DFT results

| crystal | space group | system | theory | remark | result |
|---|---|---|---|---|---|
| zinc-blende GeSi | - | Si-site S, chemically ordered alloy, total spin moment of 0 μ_B in the +2 charge state and 1 μ_B in the +1 charge state | HSE06 | such barriers missed their lab check, and real ones can be far lower | classical barrier to hole trapping by the defect in charge state +1, from configuration-coordinate curves 1.23 eV; Eb (Marcus), hole capture, q = +1 1.17 eV |
| short-circuited W(110)/ZrO2(100)/W(110) capacitor with a tetragonal (P42/nmc) film | - | 8 cation planes thick, clamped to the polar phase's lattice, pseudocubic indices, fourfold axis in the plane along the polar phase's long axis, bcc W strained to fit the film, abrupt single-domain model | LDA on r2SCAN+rVV10 geometries | not checked against measurements | excess energy over the otherwise identical capacitor with a polar film 35 meV per formula unit; part of the energy relative to the polar capacitor that comes from the two interfaces and the field 0.02 J/m² |
| fluorinated MgO(111), with 13.1 bridging F per nm² | - | surface Mg atom (bonded to 3 F and 3 O; 1.0 Å below the surface's top heavy atom; one of 12 alike) | PBEsol ΔSCF on r2SCAN+rVV10 geometries | its lab check passed, but had no case like this; its calibration, in a metal, may not carry over | Mg 2p3/2 photoelectron peak position on a vacuum-referenced binding-energy scale calibrated with one experimental line 56.40 eV |
| a-InZnO (In:Zn = 1:3) | - | Zn atom (bonded to 4 O; 3.62 Å from the defect) at an O vacancy (charge 0; the missing O was bonded to 2 In and 2 Zn; nearest metals In at 1.4 Å, Zn at 2.1 Å, In at 2.7 Å, Zn at 3.2 Å and Zn at 3.3 Å) | r2SCAN | not checked against measurements; a learned potential made the glass; includes a lasting rearrangement of the glass; with the core hole its sign may differ | initial-state ΔBE(Zn 1s) vs. the Zn mean in the defect-free film -0.04 eV; initial-state zinc 1s core-electron binding energy minus that of the same atom without the defect -0.03 eV |
| Ta | Im-3m | random distribution of Al on the Ta sublattice, 3.0 for every 100 atomic sites of the perfect crystal | PBEsol | - | d_min(Al–Al) 2.89 Å; shortest Al–Ta distance 2.82 Å; d_min(Ta–Ta) 2.78 Å |
| pristine Mo(110) | - | reaction [C5HF6O2]* + MoO2Cl2 → Cl* + [C5HF6O2]MoO2Cl* at a full inhibitor layer of hexafluoroacetylacetone (enol) (bound by Hhfac → C5HO2F6* + ½ H2; 2.6 per nm²), 1.54 nm² periodic slab model | optB88-vdW//r2SCAN+rVV10 | not checked against measurements | ΔE, separated reactants → adsorbed products 0.70 eV |
| alpha-quartz SiO2 | P3221 | interstitial K, net spin 0 μB at charge +1 and 1 μB at charge 0 | r2SCAN | one charge is never the lowest (negative U); one vibration describes it poorly; such barriers missed their lab check, and real ones can be far lower | classical barrier to hole trapping by the defect in charge state 0, from configuration-coordinate curves 2.03 eV |
| the reaction Rh(EtCp)(chd)(g) + 69/2 H2O2(g) → Rh(s) + 13 CO2(g) + 43 H2O(g) | - | chd: 1,3-cyclohexadiene | CCSD(T) with measured sublimation enthalpies | - | ΔH(298 K) of reaction -114.45 eV |
| polar orthorhombic (Pca21) HfO2 with Mg on 3.12% of the cation sites and compensating vacancies on 1.56% of the O sites | - | (111)-oriented film at -3% epitaxial strain, biaxial, one Hf31MgO63 special quasirandom structure, uniform switching through the t-phase | r2SCAN+rVV10 | this method missed its lab check; real films switch at far lower fields | forward intrinsic coercive field (maximum-slope estimate from the switching path) 11.2 MV/cm; intrinsic Ec from the steepest slope of the path (backward) 8.2 MV/cm |
| otherwise Br-covered Si(001) with a (2×1) reconstruction | - | reaction B2H6(g) → BH3* + BH3(g) (dissociative adsorption) at the two atoms of one dimer (bare Si and bare Si), 2.36 nm² simulation cell | rev-vdW-DF2//r2SCAN+rVV10 | r2SCAN+rVV10 missed its lab check on barriers; the saddle covers only part of the step | activation energy with respect to the adsorbed reactant 0.25 eV; saddle-point energy relative to the separated reactants -0.19 eV; energetic span δE, max(Ej − Ei) with state j after state i, desorption included 0.49 eV |
| bare Co(0001) | - | C atom (in C2H5S; bonded to 2 H, C and S) of the adsorbed product of the step EtSH → SEt* + H* (EtSH dissociates at a bond to H), coverage 1.19 per nm² | PBEsol ΔSCF on r2SCAN+rVV10 geometries | its lab check passed, but had no case like this; the product may have lower forms | BE(C 1s) relative to the Fermi edge with single-line experimental calibration 284.82 eV |
| an extra Zn atom in hydrogenated amorphous silicon carbonitride (SiCN:H) with 21% H | - | charge +1, Fermi level at mid-gap, mean over cells' lowest sites | r2SCAN | not checked against measurements; the glass is a bond-switching model; the guest binds to a flaw of the glass in some cells; charge or spin leaves the guest in some cells | solution energy with respect to elemental bulk Zn 0.92 eV; solution energy referenced to the isolated Zn atom -0.55 eV |
| HfO4Zr | Pc | Al hopping between interstitial positions, an ordered alloy, path: the lowest for long-range travel along one line, charge +3 | HSE06 | a rival form or path lies close; not checked against measurements | ΔP_min, lowest principal value of the transition-state elastic dipole tensor less the orientational average of the ground-state one (P > 0 for expansion) -14.2 eV; second-largest eigenvalue of the migration dipole tensor P_sad − ⟨Pgs⟩, ground state averaged over its orientations, positive sign for dilation -6.2 eV; highest principal value of the activation elastic dipole tensor (saddle point minus orientation-averaged ground state, positive for expansion) 9.4 eV |
| bare W(110) surface | - | C atom (in CO; bonded to O, and to 4 W of the surface) of reacted tricarbonyl(1,3-cyclohexadiene)ruthenium (split into C8H8O2Ru (on W) and CO (on W)), adsorbed at an areal density of 0.88/nm² | r2SCAN ΔSCF on r2SCAN+rVV10 geometries | not checked against measurements; other products may be lower | core-level C 1s binding-energy shift (relative to C bonded to O and Ru in gaseous Ru(chd)(CO)3, after adding the adsorbate-free surface's work function) -3.36 eV; initial-state part of the C 1s shift (relative to C bonded to O and Ru in gaseous Ru(chd)(CO)3, after adding the adsorbate-free surface's work function) -0.06 eV; final-state (screening) part of the C 1s shift (relative to C bonded to O and Ru in gaseous Ru(chd)(CO)3, after adding the adsorbate-free surface's work function) -3.30 eV |
| Al_Hf–V_O complex at the 180° (100) domain wall in orthorhombic Pca2_1 HfO2 | - | with the tetragonal pattern reversed and the polar layers in register, charge +1, defect at (0, 0, 0) and (0.25, -0.25, -0.25) of the non-polar parent's cell, 3-fold O site, one defect per 51 Å² of wall, wall moving with oxygen crossing the cation plane | HSE06 on r2SCAN+rVV10 geometries | not checked against measurements | energy barrier for moving the defect-free domain wall over the same wall area 0.097 eV |
| GaAs(110), with one OH on each top Ga and one H on each top As | - | etch step *Ga + *AsH2 + HF(g) → *Ga-F + AsH3(g) (HF turning AsH2 into AsH3; once the site has reacted with 1 HF), in-plane supercell area: 1.35 nm2 | r2SCAN+rVV10 | not checked against measurements; a higher saddle may lie on the way; a lower path may exist; a surface atom is also pulled from its site; the saddle covers only a later part of the step; the saddle covers only part of the step; the surface is metastable, as it has a lower form | Ea,rev (from the adsorbed products) 0.21 eV |
| removal of one neutral chlorine atom from gaseous TeO2Cl⁻ to leave TeO2⁻ | - | - | ωB97M-V//ωB97X-D3(BJ) | not checked against measurements | reaction energy for dissociation at 0 K 3.41 eV |
| substitutional Cl_N in the a-HfO2-based stack between TiN(001) electrodes, O excess 5.2 nm⁻² | - | electrode plane in contact with the oxide, interface 1, first shell of 1 Hf + 5 Ti, defect coverage 8.6×10¹³ cm⁻² | PBEsol | one site in one model; includes another atom's leaving its site; another form of the defect shifts it differently; only its sign was checked against measurements | ΔΦe, positive for increasing effective work function -0.27 eV |
| P21/c monoclinic Hf0.5Zr0.5O2 with 6.25% La and 6.25% Sc cation-site substitution and 3.12% compensating O-site vacancies | - | σ = 0, single SQS configuration, Hf14Zr14La2Sc2O62 | LDA | not checked against measurements; the polar phase is strongly distorted | energy relative to the polar orthorhombic Pca2_1 phase -13.4 meV per formula unit |
| fcc Ir(111) / C54 TiSi2(001) junction | - | listed from the bottom up, matched at 3:1 surface cells, strained by up to 0.7%, close-packed rows parallel, with a the shortest axis and c the longest | PBEsol | the same calculation in r2SCAN missed its lab check; an idealized interface | interfacial work of adhesion, TiSi2 overlayer on Ir 5.32 J m⁻² |
| Ru(PhEt)(chd) adsorbed on Ru(0001) precovered with 1.3 PhEt per nm² | - | 1.59 nm² cell, PhEt: ethylbenzene, chd: 1,3-cyclohexadiene | optB88-vdW//rev-vdW-DF2 | the same calculation in rev-vdW-DF2 missed its lab check on clean surfaces | E_ads (negative if bound) -1.38 eV; coverage-induced change in adsorption energy from the clean surface (positive if weaker) 0.46 eV |
| CF2 on the bare (111) surface of bixbyite Y2O3 | - | coverage 0.52 × 10¹⁴ cm⁻², molecular state | RPBE-D3//r2SCAN+rVV10 | not checked against measurements; at best metastable, as a reacted form is lower in r2SCAN+rVV10 | adsorption energy E_ads (negative = exothermic) -1.71 eV |
| amorphous In-Ga-Zn-O (In:Ga:Zn = 10:1:1) | - | O atom (bonded to 4 In; 2.98 Å from the defect) at interstitial H (charge -1; as H on metal; nearest metals In at 1.9 Å, In at 2.2 Å, In at 2.6 Å, In at 3.2 Å and In at 3.3 Å) | HSE06 on r2SCAN geometries | such values missed their lab check; a learned potential made the glass; usually not the lowest form at this charge | oxygen-17 quadrupolar coupling C_Q -1.83 MHz |
| gas-phase ion-pair formation e⁻ + SiMe3I → SiMe3⁺ + I⁻ + e⁻ | - | - | B2GP-PLYP-D3(BJ)//ωB97X-D3(BJ) | not checked against measurements | thermodynamic threshold energy at 0 K 6.76 eV |
| amorphous HfO2 with 6.7 OH/nm² | - | reaction [CH3O3S]* + HfCp(NMe2)3 → NMe2* + [CH3O3S]Hf(C5H5)(NMe2)2* (HfCp(NMe2)3 = (cyclopentadienyl)tris(dimethylamido)hafnium) at a full inhibitor layer of methanesulfonic acid (bound by MeSO3H + OH* → CH3SO3* + H2O; 4.2 per nm²), A = 1.19 nm², P = 10 Pa | transition-state theory on HSE06-D3(BJ)//r2SCAN+rVV10 | not checked against measurements; from a constrained structure, not a true saddle; one patch of a glass that a learned potential made; with estimated vibrations | Arrhenius parameter Ea for the rate constant from the adsorbed state at 250 °C 1.98 eV; log k (base 10, k in s⁻¹) for the surface reaction from the adsorbed state at 250 °C -11.0; log10 of the one-way (forward) rate per site in s⁻¹ at 250 °C, with no reverse reaction -18.7 |
| fluorite-type AuIn2 | - | - | RPBE | not checked against measurements | Fermi surface area (both spin channels included) 25.4 Å⁻²; mean Fermi velocity vF 11.8 ×10⁵ m/s; density of states at the Fermi level 0.359 states/(eV atom) |
| Mo_5 cluster on β-Si3N4(10-10) with 4.5 NH2 and 4.5 NH groups per nm² | - | most favorable adsorption geometry found, cluster unreacted with the surface | r2SCAN+rVV10 | this method missed its lab check | formation energy per atom relative to the bulk metal 2.87 eV; cluster binding energy per atom with respect to atoms in vacuum (> 0 if bound) 3.12 eV |
| extra O atom at an interstitial site near the amorphous Al2O3/amorphous InGaZnO4 interface | - | on the a-InGaZnO4 side, 2.3 Å from interface 1, bonds: 2 O at charge +2, 2 Ga and 1 Zn at charge -2 | HSE06 | one site in one model; shallow levels aren't counted; includes a wider rearrangement of the stack; the defect moves or rebonds away from this site | stable charge state at the VBM of amorphous InGaZnO4 2 e; equilibrium defect charge in the n-type limit, EF = EC of amorphous InGaZnO4 -2 e |
| breakup of surface-bound SiClOCH(CH3)2 into surface-bound SiOCH(CH3)2 and Cl fragments on (021)-oriented, Si-terminated C49 TiSi2 (crystal axes chosen so that a < c < b) | - | - | rev-vdW-DF2 | the surface itself rearranges; the barrier may be too low, as DFT didn't follow the whole path | d(Si–Cl) at the transition state for the bond being cleaved 2.64 Å; absolute value of the transition-state imaginary frequency, frozen slab 51 cm⁻¹; net charge on the adsorbate at the saddle point (Bader partitioning) -0.55 e; ZPE correction to Ea,fwd -0.01 eV |
| free pair of neutral ruthenium and osmium atoms | - | lowest state found, E(AB) − E(A) − E(B) | scalar-relativistic PBE0 | not checked against measurements; lacks spin-orbit coupling, which matters here | V(r = 1.1 Å) 138.7 eV; V(r = 1.2 Å) 81.86 eV; V(r = 1.3 Å) 47.06 eV; V(r = 1.4 Å) 25.90 eV; V(r = 1.5 Å) 13.21 eV; V(r = 1.6 Å) 5.692 eV |
| bare TiN(100) | - | reaction RuO4 → RuO3* + O* at a full inhibitor layer of pyridine (bound by pyridine → C5H4N* + ½ H2; 4.5 per nm²), 1.78 nm² cell, gas at 10 Pa | transition-state theory on r2SCAN+rVV10 | not checked against measurements; from a constrained structure, not a true saddle; its electronic state is in doubt; other bonds change too; with estimated vibrations | decadic logarithm of the reverse reaction rate constant, k in s⁻¹, at 250 °C -3.8 |
| [Pb(C2H3O2)(H2O)3]⁺ in aqueous solution | - | roughly square pyramidal, singlet, ligand bound by 2 carboxyl O; ligand, in any protonation state: acetate | B3LYP-D4/C-PCM with no outer waters | - | shortest Pb–O(carboxyl) bond length 2.439 Å; longest Pb–O coordination bond length to a carboxyl donor atom 2.615 Å; r_min(Pb–O_water) 2.581 Å; longest Pb–water bond distance 2.620 Å |